compound & system & functional & remark & total energy difference with respect to the Pca2_1 ferroelectric film [meV per formula unit] \\
\hline
Y-doped polar orthorhombic HfO2 (Pca2₁) with Y on 6.25% of cation sites and charge-compensating vacancies on 1.56% of O sites & in-plane lattice fixed to the polar phase's (001) plane at +1% biaxial strain, most stable orientation of this phase, one Hf30Y2O63 special quasirandom structure & HSE06 on r²SCAN+rVV10 geometries & not checked against measurements & -2.9 \\
N-doped monoclinic Hf0.5Zr0.5O2 (P21/c) with N on 3.12% of anion sites and charge-compensating vacancies on 1.56% of O sites & in-plane lattice fixed to the polar phase's (001) plane at -2% biaxial strain, most stable orientation of this phase, one Hf16Zr16O61N2 special quasirandom structure & GGA-PBEsol & not checked against measurements & -50.6 \\
antipolar orthorhombic (Pbca) Hf0.5Zr0.5O2 with Sn on 6.25% of the cation sites & clamped to the polar phase's (001) plane at 0% biaxial strain, in its own lowest orientation, one quasi-random Hf15Zr15Sn2O64 cell & GGA-PBEsol & not checked against measurements & -11.4 \\
polar orthorhombic (Pca21) ZrO2 with Ti on 12.5% of the cation sites & in-plane lattice fixed to the polar phase's (111) plane at 0% biaxial strain, most stable orientation of this phase, one Zr28Ti4O64 special quasirandom structure & HSE06 on r²SCAN+rVV10 geometries & not checked against measurements & 0.0 \\